Computed values

crystal & symmetry & method & remark & net magnetic moment μ [μB/atom] \\
\hline
Rb2SmScTe4 & R-3m & r2SCAN+rVV10 & 4f moments left out & 0.00 \\
monoclinic AgSn$_{3}$SbTe$_{5}$ & Cm & r2SCAN+rVV10 & - & 0.00 \\